Within DFT-r2SCAN, NaLi2TlF6 [R3] is found to have a number of 6s electrons per thallium atom in filled states of 0.6, a thallium 6s band centre (filled states only, valence band top at zero) of -4.31 eV, a number of 6p electrons per thallium atom in filled states of 0.5, a thallium 6p band centre (filled states only, valence band top at zero) of -2.21 eV, a number of 2p electrons per fluorine atom in filled states of 5.7 and a fluorine 2p band centre (filled states only, valence band top at zero) of -1.18 eV. CoFeTa₄O₁₂ [Cmmm] was studied in r2SCAN+U, where its number of 3d electrons per cobalt atom in filled states equals 7.1, its cobalt 3d band centre (filled states only, valence band top at zero) equals -3.39 eV, its number of 3d electrons per iron atom in filled states equals 6.1, its iron 3d band centre (filled states only, valence band top at zero) equals -3.30 eV, its number of 5d electrons per tantalum atom in filled states equals 2.3 and its tantalum 5d band centre (filled states only, valence band top at zero) equals -5.41 eV. Within DFT-r2SCAN, BaAu₈Bi₃ [P3m1] is found to have a number of 6p electrons per bismuth atom in filled states of 3.3 and a barycentre of the filled part of the Bi 6p band referenced to the Fermi energy of -3.18 eV. Within r2SCAN+rVV10, Tl₂ScPaTe₄ [P2/m] is found to have a number of 6s electrons per thallium atom in filled states of 1.9, a barycentre of the filled part of the Tl 6s band referenced to the Fermi energy of -6.02 eV, a number of 6p electrons per thallium atom in filled states of 1.1, a number of 3d electrons per scandium atom in filled states of 1.7, a barycentre of the filled part of the Sc 3d band referenced to the Fermi energy of -2.83 eV and a number of 6d electrons per protactinium atom in filled states of 2.6. CrMnB₄ [Immm] was studied in DFT-r2SCAN, where its number of 3d electrons per chromium atom in filled states equals 5.0, its barycentre of the filled part of the Cr 3d band referenced to the Fermi energy equals -2.73 eV, its number of 3d electrons per manganese atom in filled states equals 5.6, its barycentre of the filled part of the Mn 3d band referenced to the Fermi energy equals -3.18 eV, its number of 2p electrons per boron atom in filled states equals 2.6 and its barycentre of the filled part of the B 2p band referenced to the Fermi energy equals -5.81 eV. Within DFT-r2SCAN, Ca2Ni5Sb3 [Cmc21] is found to have a number of 3d electrons per nickel atom in filled states of 9.0, a barycentre of the filled part of the Ni 3d band referenced to the Fermi energy of -1.77 eV, a number of 5s electrons per antimony atom in filled states of 1.6, a barycentre of the filled part of the Sb 5s band referenced to the Fermi energy of -10.37 eV, a number of 5p electrons per antimony atom in filled states of 4.1 and a barycentre of the filled part of the Sb 5p band referenced to the Fermi energy of -3.87 eV. MgPtPuO6 [P-31c] was studied in DFT-r2SCAN, where its number of 2p electrons per oxygen atom in filled states equals 4.7 and its oxygen 2p band centre (filled states only, valence band top at zero) equals -3.39 eV. Within DFT-r2SCAN, La₂PtAu [Amm2] is found to have a number of 5d electrons per lanthanum atom in filled states of 2.1, a barycentre of the filled part of the La 5d band referenced to the Fermi energy of -2.40 eV, a number of 4f electrons per lanthanum atom in filled states of 0.2, a barycentre of the filled part of the La 4f band referenced to the Fermi energy of -2.34 eV, a number of 5d electrons per platinum atom in filled states of 9.0 and a barycentre of the filled part of the Pt 5d band referenced to the Fermi energy of -3.18 eV. Within r2SCAN+rVV10, C₈H₉NO₃ [P-1] is found to have a number of 2p electrons per carbon atom in filled states of 2.6, a carbon 2p band centre (filled states only, valence band top at zero) of -5.51 eV, a number of 1s electrons per hydrogen atom in filled states of 0.6, a hydrogen 1s band centre (filled states only, valence band top at zero) of -5.72 eV, a number of 2p electrons per oxygen atom in filled states of 4.5 and an oxygen 2p band centre (filled states only, valence band top at zero) of -4.26 eV. Within DFT-r2SCAN, BaCuB₂O₅ [C2] is found to have a number of 5p electrons per barium atom in filled states of 5.9, a barium 5p band centre (filled states only, valence band top at zero) of -11.11 eV, a number of 3d electrons per copper atom in filled states of 9.2, a copper 3d band centre (filled states only, valence band top at zero) of -1.83 eV, a number of 2p electrons per boron atom in filled states of 1.1 and a boron 2p band centre (filled states only, valence band top at zero) of -5.36 eV. Within DFT-r2SCAN, BaAl3Ge3 [Pm-3n] is found to have a number of 4p electrons per germanium atom in filled states of 3.3 and a barycentre of the filled part of the Ge 4p band referenced to the Fermi energy of -2.70 eV. Fr₂AgPS₄ [P-1] was studied in r2SCAN+rVV10, where its number of 4d electrons per silver atom in filled states equals 9.8, its silver 4d band centre (filled states only, valence band top at zero) equals -2.89 eV, its number of 3p electrons per phosphorus atom in filled states equals 2.8, its number of 3p electrons per sulfur atom in filled states equals 4.8 and its sulfur 3p band centre (filled states only, valence band top at zero) equals -2.25 eV. Within DFT-r2SCAN, Y₆ScIn₂ [C2/m] is found to have a number of 4d electrons per yttrium atom in filled states of 2.0, a barycentre of the filled part of the Y 4d band referenced to the Fermi energy of -1.10 eV, a number of 3d electrons per scandium atom in filled states of 1.7, a barycentre of the filled part of the Sc 3d band referenced to the Fermi energy of -1.09 eV, a number of 5s electrons per indium atom in filled states of 1.2 and a barycentre of the filled part of the In 5s band referenced to the Fermi energy of -5.72 eV. Hf4Ir7Ge6 [Im-3m] was studied in DFT-r2SCAN, where its number of 5d electrons per hafnium atom in filled states equals 3.0, its barycentre of the filled part of the Hf 5d band referenced to the Fermi energy equals -4.02 eV, its number of 5d electrons per iridium atom in filled states equals 8.0, its barycentre of the filled part of the Ir 5d band referenced to the Fermi energy equals -4.02 eV, its number of 4s electrons per germanium atom in filled states equals 1.3 and its barycentre of the filled part of the Ge 4s band referenced to the Fermi energy equals -10.56 eV. Within DFT-r2SCAN, Hf₂CuBi [P2₁/m] is found to have a number of 6p electrons per bismuth atom in filled states of 3.7 and a barycentre of the filled part of the Bi 6p band referenced to the Fermi energy of -3.71 eV. C11H4F3NS [P-1] was studied in r2SCAN+rVV10, where its number of 3p electrons per sulfur atom in filled states equals 3.8, its sulfur 3p band centre (filled states only, valence band top at zero) equals -3.56 eV, its number of 2p electrons per fluorine atom in filled states equals 5.2 and its fluorine 2p band centre (filled states only, valence band top at zero) equals -6.39 eV.